Simulation summary

1. In6N3PAs2 [P31m], at 8 GPa: r2SCAN cell volume per atom 19.5 Å3/atom